First-principles data

Crystal  Symmetry  Case  Method  Volume per atom [Å3/atom]
Ni3Au3Sn2  R-3m  +0.75% biaxial strain in the (11-20) plane  PET-OMat-S (machine-learned potential)  16.7
MgZnSnO4  Imma  -  rigid-ion Morse (force field)  11.4